DFT results

Task: estimate the r²SCAN+rVV10 result for an amorphous solid of 80.0% TeO2, 5.0% Li2O, 15.0% Nb2O5 by moles (remark: a learned potential made the glass).
Answer: specific heat capacity in the harmonic approximation at 100 K 0.191 J/g·K, specific heat capacity in the harmonic approximation at 150 K 0.271 J/g·K, specific heat capacity in the harmonic approximation at 200 K 0.331 J/g·K, specific heat capacity in the harmonic approximation at 250 K 0.375 J/g·K, specific heat capacity in the harmonic approximation at 300 K 0.408 J/g·K and specific heat capacity in the harmonic approximation at 400 K 0.451 J/g·K

Task: estimate the r²SCAN+rVV10 result for amorphous Sb20Ag15Ge15Se50 (remark: a learned potential made the glass).
Answer: average Born effective charge of Ag 1.13 e, average Born effective charge of Ge 2.32 e, average Born effective charge of Sb 2.72 e and average Born effective charge of Se -2.12 e

Task: estimate the HSE result for In on Al's site in amorphous Zr2Al2O7 (remark: this method failed its lab check; a learned potential made the glass; the carrier often lies away from the defect).
Answer: SD of the (+1/0) level above E$_{V}$ over sites 0.19 eV

Task: estimate the r²SCAN+rVV10 result for a-(SnO$_{2}$)$_{0.56}$(ZnO)$_{0.44}$ (remark: a learned potential made the glass; this method failed its lab check; its conductivities tend to be low).
Answer: k$_{AF}$ (T = 100 K) 0.455 W/m-K, k$_{AF}$ (T = 150 K) 0.603 W/m-K, k$_{AF}$ (T = 200 K) 0.705 W/m-K, k$_{AF}$ (T = 250 K) 0.776 W/m-K, k$_{AF}$ (T = 400 K) 0.885 W/m-K and k$_{AF}$ (T = 500 K) 0.918 W/m-K